First-principles data

Crystal  System  Functional  Remark  Result
wet-etch step in which aqueous HF$_{2}$⁻ and NH$_{4}$⁺ together break the Ti-O bond of the TiO$_{2}$ model Ti(OH)$_{3}$-OTi(OH)$_{3}$  3 further explicit waters, etchant at 1 mol/L, its parts already together, a path on which the metal first binds the new group  PBE0-D3(BJ)/SMD//B3LYP-D4  this method missed its lab check; includes the metal's uptake of water; the metal may hold too few waters; forms with a further bridge, which can be much lower, were left out  ΔG of the product complex vs. separated reactants (25 °C) -19.2 kJ/mol
gas-phase dissociation ZrCl3(NEt2)⁻ → ZrCl2(NEt2)⁻ + Cl  -  ωB97M-V//ωB97X-D3(BJ)  not checked against measurements  ΔE of dissociation at 0 K 5.32 eV
gas-phase MoF(NH$_{2}$) fragmentation yielding MoF and NH$_{2}$  -  PBE0-D3(BJ)//ωB97X-D3(BJ)  not checked against measurements  bond strength (BDE, 0 K) 3.43 eV
a-InGaZnO$_{4}$ (cooling rate 270 K/ps)  nearest metal to an H on metal at an O vacancy holding one H (charge -1; with two electrons trapped on metals)  HSE06 ΔSCF on r2SCAN geometries  not checked against measurements; a learned potential made the glass; without the cell's charged background, about 0.2 eV higher per unit of positive charge; most sites may ionize in a larger cell; some sites aren't minima in HSE06; some sites include a lasting rearrangement of the glass; most sites are probably less stable than at charge +1  avg. ΔBE(Ga 2p) (13 Ga sites, vs. mean Ga BE of the defect-free film) -0.18 eV; minimum Ga 2p core-level binding-energy shift over 13 Ga sites (relative to the Ga mean in the defect-free film) -0.81 eV; Ga 2p binding energy minus its mean over Ga atoms in the defect-free film, highest of 13 sites where the atom in question is Ga 0.12 eV; relative Ga 2p binding energy (Ga mean in the defect-free film set to zero), mean across the 9 sites with 3 O + 1 H coordination -0.23 eV; relative Ga 2p binding energy (Ga mean in the defect-free film set to zero), mean across the 3 sites with 4 O + 1 H coordination -0.07 eV
interstitial O in amorphous Ga-Zn oxide (Ga:Zn = 5:1)  at a site where it rests at charge 0 as a peroxide ion, with O bonded to Ga at 1.84 Å, and O bonded to Ga at 1.87 Å, Ga at 1.93 Å  HSE06 (relaxed in HSE06)  a learned potential made the glass; not checked against measurements, and a related check on crystals missed; one site in one model; a lower form of another sort isn't counted  effective Hubbard correlation energy U of the defect -0.75 eV
product-complex minimum on the gas-phase potential energy surface for MoF$_{6}$ + SiH(NH$_{2}$)$_{3}$ → MoHF$_{5}$ + SiF(NH$_{2}$)$_{3}$  singlet; second reactant: a molecular model of a hydride on nitride; surface modeled: silicon nitride  ωB97X-D3(BJ)  -  Mo–F distance (bond broken in the reaction) 3.83 Å; molybdenum-fluorine bond order from Mayer analysis for the bond that the reaction breaks 0.00; Si–H distance (bond broken in the reaction) 2.60 Å; silicon-hydrogen bond order from Mayer analysis for the bond that the reaction breaks 0.03; Mo-H bond distance (bond that forms during the reaction) 1.64 Å; Mayer bond order of the Mo–H bond formed in the reaction 0.92
wurtzite AlN  Ru$_{\mathrm{i}}$ center  r2SCAN with HSE06 band edges  a lower state may be missing; an unsure finite-size correction; such peaks were too low in GaN  emission peak energy for radiative hole capture in charge state +1 2.12 eV
SiFN(CH$_{3}$)$_{2}$ adsorbate on (021)-oriented C49 TiSi$_{2}$ terminated by its Si plane (lattice constants a < c < b)  -  rev-vdW-DF2  -  shortest adsorbate-to-substrate N–Si bond distance 1.99 Å; minimum Si-Si bond length between adsorbate and surface 2.36 Å; shortest adsorbate-to-substrate Si–Ti bond distance 2.51 Å; max. C-N bond length (adsorbate) 1.49 Å; N–Si bond length in the adsorbate 1.88 Å; Si–F bond length in the adsorbate 1.63 Å
hydroxylated wurtzite ZnO(0001) (5.6 bridging OH nm⁻²)  reaction O-ZnEt* + N2O → O-Zn(OEt)* + N2 (oxidant's insertion; following O-H* + ZnEt2 → O-ZnEt* + C2H6; the grafted Zn is bonded to one O and one OH of the surface), 1.08 nm² cell  r2SCAN+rVV10  not checked against measurements; a structure isn't fully relaxed; the polar slab has an unscreened field  energy barrier measured from the adsorbed state 1.59 eV; energy of the transition state above the separated reactants 1.21 eV; reverse barrier from the adsorbed products 4.12 eV; E$_{a}$,overall incl. desorption (largest energy increase from any state to a later one) 1.59 eV
Si$_{0.5}$Ge$_{0.5}$(100)-(2×1) with its dimer atoms each bearing one H  etch step (*Si)2(*SiH)GeF + HF(g) + H2O(g) → (*Si)(*SiH)GeF2 + *SiH + H2O(g) (HF breaking the Ge-Si back bond, with H2O as the proton's relay), at a site where one Ge atom starts bonded to F at 1.76, Si at 2.40, Si at 2.41, Si at 2.45 Å, 1.22 nm² cell  r2SCAN+rVV10  this method missed its lab check on barriers; one random arrangement of the alloy; other bonds change too  energy barrier from the adsorbed state 1.73 eV; ΔE$_{TS}$ (relative to the separated reactants) 0.68 eV; reverse barrier from the adsorbed products 1.21 eV
amorphous indium gallium oxide with an atomic In:Ga ratio of 1:2  O atom (neighbours Ga at 1.83 Å (which has 4 O), Ga at 1.90 Å (3 O), Ga at 1.94 Å (5 O); 2.32 Å from the defect) at an O vacancy holding two H (charge +1; as H2; the missing O was bonded to 4 Ga; nearest metals Ga at 1.9 Å, Ga at 2.2 Å, Ga at 2.3 Å, Ga at 2.3 Å and Ga at 3.3 Å)  r2SCAN  a learned potential made the glass; this form is never the stable one in HSE06  atomic s spin population ρ$_{s}$ in the PAW sphere 0.004 electrons; p component of the local spin magnetization in the PAW sphere 0.054 electrons
NH$_{3}$ on Al-terminated RuAl(100)  -  rev-vdW-DF2  -  shortest adsorbate-to-substrate N–Al bond distance 2.09 Å; max. N-H bond length (adsorbate) 1.03 Å
free-standing (001) slab of polar orthorhombic (Pca21) Hf$_{0.5}$Zr$_{0.5}$O$_{2}$ with 6 cation layers  polar axis c, Hf and Zr in alternate planes, with 1 × (Cl⁻ added on the positive face and H⁺ added on the negative face) per 26 Å² cell  r2SCAN+rVV10  not checked against measurements  average bond length d$_{avg}$ of O coordinated to 4 metal atoms at the surface with positive polarization charge 2.19 Å; ⟨q$_{Bader}$⟩ of O_4c at the positive polar surface -1.35 e
reaction Rh(Me-amd)(CO)2* → Rh(Me-amd)(CO)* + CO* on Al/Rh-terminated RhAl(110)  Me-amd: N,N'-dimethylacetamidinate  r2SCAN+rVV10//rev-vdW-DF2  this method puts whole depositions too far uphill  reaction energy with each species adsorbed separately -0.80 eV
alpha-Al$_{2}$O$_{3}$  N$_{\mathrm{O}}$–F$_{\mathrm{O}}$ complex, charge 0, C1 symmetry, atom: the defect's F, with 4 Al as neighbours  r2SCAN  -  largest eigenvalue of the on-site force-constant matrix (all other atoms held fixed) 13.8 eV/Å²; self-force constant along the middle principal axis with the rest of the lattice frozen 9.26 eV/Å²; on-site IFC (softest axis, other atoms fixed) 5.89 eV/Å²
amorphous indium zinc oxide with an atomic In:Zn ratio of 2:1  O atom (bonded to 2 In and 2 Zn at 1.97 to 2.27 Å), defect-free, quenched sample 1  r2SCAN with semicore states  such values missed their lab check; a learned potential made the glass  ¹⁷O quadrupole coupling constant (C_Q) 2.23 MHz
bare β-Ga$_{2}$O$_{3}$ (010) surface  O atom (in C5H7O2; bonded to C, and to Ga of the surface; one of 2 alike) of reacted acetylacetone (enol) (split into C5H7O2 (on Ga) and H (on O)), coverage 0.73 per nm²  r2SCAN ΔSCF on r2SCAN+rVV10 geometries  not checked against measurements; the surface is metastable, as it has a lower form; other products may be lower  O 1s core-electron binding energy (CEBE) shift referenced to O attached to C in an isolated Hacac molecule 1.08 eV; initial-state part of the O 1s shift (relative to O bonded to C in gaseous Hacac) 2.32 eV; final-state (screening) part of the O 1s shift (relative to O bonded to C in gaseous Hacac) -1.24 eV
*CH$_{3}$CH(CH$_{3}$)C(CH$_{3}$)CH$_{3}$ → *CH$_{3}$C(CH$_{3}$)C(CH$_{3}$)CH$_{3}$ + *H over Ru(10-15)  -  harmonic transition-state theory on r2SCAN+rVV10//rev-vdW-DF2  the same calculation in rev-vdW-DF2 missed its lab check on barriers  log10 k$_{f}$(200 °C) in s⁻¹ 13.0; log10 k$_{f}$(300 °C) in s⁻¹ 13.1; log10 k$_{f}$(400 °C) in s⁻¹ 13.1; log10(k$_{rev}$/s⁻¹) at 300 °C, per site at unit coverages 4.9
amorphous In-Zn oxide (In:Zn = 1:1)  O atom (bonded to 3 In and 1 Zn at 2.04 to 2.41 Å), defect-free, quenched sample 4  HSE06 on r2SCAN geometries  such values missed their lab check; a learned potential made the glass  ¹⁷O quadrupole coupling constant (C_Q) -1.59 MHz
O diffusion along the Σ3 (110) twist grain boundary in bcc Mo  -  r2SCAN  this method missed its lab check  segregation energy referenced to the solute's lowest-energy site in bulk Mo (negative values favor segregation) -1.52 eV
Si-Si bond-breaking attack of HF$_{2}$⁻(aq) on the Si(OH)$_{3}$-SiH$_{3}$ cluster model of silicon  1 further explicit water, etchant at 1 mol/L, associative path  B3LYP-D4/C-PCM  this method missed its lab check; with so few waters the separated reactants lie too high, so the etchant seems too reactive  free energy difference at 25 °C between the two points that fix the ωB97M-V barrier (upper minus lower) 76.9 kJ/mol
hydrogenated amorphous silicon carbonitride (SiCN:H) with 21% H (modelled as Si46N32C26H28)  one CO2 molecule, at one cell's lowest site, centred 2.24 Å from the nearest atom of the undisturbed glass, closest contact O to H 2.27 Å  r2SCAN on r2SCAN+rVV10 geometries  not checked against measurements; the glass is a bond-switching model; bonds of the glass change; for the intact gas, which may also react with the glass; counted from a lower form of the glass  E$_{sol}$ (vs. free gas, < 0 if bound) -0.07 eV
free-standing (011) slab of polar orthorhombic (Pca21) ZrO$_{2}$ with 8 cation layers  polar axis c, with 2 H2O taken up on each face per 38 Å² cell  one-shot HSE06 on r2SCAN+rVV10 orbitals and geometries  not checked against measurements; it may have no barrier to the lower form; sensitive to the arrangement of H; only metastable; the k-mesh can miss a band edge  ionisation energy of the positively polarised face 5.10 eV; ionization energy of the negative polar surface 7.16 eV; electron affinity (EA) on the face with positive polarisation charge 0.67 eV; P− surface electron affinity 2.73 eV; calculated bandgap (counting any surface states) 4.43 eV
clean NiSi(010) surface (indexed in Pnma with b as the shortest axis)  C atom (bonded to 3 H and Al) of intact adsorbed AlMe3, coverage 0.89 per nm²  r2SCAN+rVV10  the thin slab distorts; the surface is metastable, as it has a lower form; at best metastable, as a reacted form is lower  shortest C–H bond length 1.09 Å; max. C-H bond distance 1.10 Å; C-Al bond distance 1.95 Å; Δz above the uppermost heavy atom of the adsorbate-free surface 3.5 Å